Computed values

crystal & space group & system & functional & remark & result \\
\hline
rhombohedral Hg₅Be₂Te₇ & R3̄m & - & PET-OMat-S (machine-learned potential) & - & lowest zone-centre optic mode frequency (negative when imaginary) -135.0 cm-1 \\
monoclinic C₁₀H₁₀Cl₄N₂Pt & C2/m & under 2 GPa pressure & HSE06+D3(BJ) & - & lowest zone-centre optic mode frequency (negative when imaginary) 57.48 cm-1 \\
monoclinic Sc₈MnCu₂ & C2/m & - & MACE-MPA-0 (machine-learned potential) & - & lowest zone-centre optic mode frequency (negative when imaginary) 60.36 cm-1 \\
rhombohedral Hg₃MgSTe₃ & R3m & - & DFT (r2SCAN) & - & lowest zone-centre optic mode frequency (negative when imaginary) 14.03 cm-1 \\
KBiN2 & Fd-3m & - & PET-OMAD-S (machine-learned potential) & - & lowest zone-centre optic mode frequency (negative when imaginary) -234.7 cm-1 \\
tetragonal TiNiC₂ & P4/nmm & - & PET-OMat-S (machine-learned potential) & - & lowest zone-centre optic mode frequency (negative when imaginary) 61.41 cm-1 \\
orthorhombic MnCu₂ & Immm & - & DFT-PBEsol & - & lowest zone-centre optic mode frequency (negative when imaginary) 185.2 cm-1 \\
rhombohedral CsIrS₂ & R3m & - & optB88-vdW & - & lowest zone-centre optic mode frequency (negative when imaginary) 68.66 cm-1 \\
Ir5Si3 & Cmmm & - & PET-OMat-S (machine-learned potential) & - & lowest zone-centre optic mode frequency (negative when imaginary) -105.3 cm-1 \\
monoclinic Ta₂NbVC₃ & Cm & - & PET-OMat-S (machine-learned potential) & - & lowest zone-centre optic mode frequency (negative when imaginary) 137.6 cm-1 \\
tetragonal LaYAl₂O₆ & P4/mmm & - & MACE-MPA-0 (machine-learned potential) & - & lowest zone-centre optic mode frequency (negative when imaginary) -62.86 cm-1 \\
Nb7Mo & P4/mmm & - & DFT-PBEsol & - & lowest zone-centre optic mode frequency (negative when imaginary) 32.04 cm-1 \\
orthorhombic CH₄N₂O & P2₁2₁2 & under 0.5 GPa pressure & r2SCAN+D3(BJ) & - & lowest zone-centre optic mode frequency (negative when imaginary) 85.57 cm-1 \\
tetragonal calcium thioaluminate & I422 & -1.6% uniaxial deformation along [100] & DFT-PBEsol & - & lowest zone-centre optic mode frequency (negative when imaginary) 76.08 cm-1; average high-frequency dielectric constant 5.311; mean long-wavelength refractive index 2.305 \\
rhombohedral PuGa & R3̄m & - & DFT-PBEsol & not the ground state & lowest zone-centre optic mode frequency (negative when imaginary) 80.15 cm-1 \\
cubic PdSi₂ & Fm3̄m & - & PET-MAD-S 1.6 (machine-learned potential) & - & lowest zone-centre optic mode frequency (negative when imaginary) 233.8 cm-1 \\
W3CrO12 & Cm & - & PET-OMAD-S (machine-learned potential) & - & lowest zone-centre optic mode frequency (negative when imaginary) -59.13 cm-1 \\
trigonal Sr₃Sc₂HfO₉ & P3̄m1 & - & MACE-MPA-0 (machine-learned potential) & - & lowest zone-centre optic mode frequency (negative when imaginary) -125.0 cm-1 \\
tetragonal Sr₂NiO₃Br & P4/nmm & - & DFT-PBEsol & - & lowest zone-centre optic mode frequency (negative when imaginary) 38.53 cm-1 \\
rhombohedral WTaCo₃Ir & R3m & - & DFT (r2SCAN) & - & lowest zone-centre optic mode frequency (negative when imaginary) -67.93 cm-1 \\
tetragonal Co₂Pd₂Cu & I4mm & - & PET-OMat-S (machine-learned potential) & - & lowest zone-centre optic mode frequency (negative when imaginary) 97.92 cm-1 \\
Ti3Ru2Al & P4/mmm & - & hybrid DFT (HSE06) & - & lowest zone-centre optic mode frequency (negative when imaginary) 129.0 cm-1 \\
Lu & P63/mmc & - & DFT (r2SCAN) & - & lowest zone-centre optic mode frequency (negative when imaginary) 68.91 cm-1 \\
tetragonal V₂Fe₃Al & P4/mmm & - & PET-OMat-S (machine-learned potential) & - & lowest zone-centre optic mode frequency (negative when imaginary) 136.5 cm-1 \\